DFT results

Rh(cyclo[CCHCHCHCH])(CO)2 adsorbed on Al/Rh-terminated RhAl(110); rev-vdW-DF2; shortest bond from adsorbate Rh to surface Al 2.40 Å; shortest bond from adsorbate Rh to surface Rh 2.78 Å; shortest bond from adsorbate C to surface Al 2.32 Å; shortest bond from adsorbate C to surface Rh 2.04 Å; longest Rh-C bond length within the adsorbate 2.06 Å; longest C-C bond length within the adsorbate 1.45 Å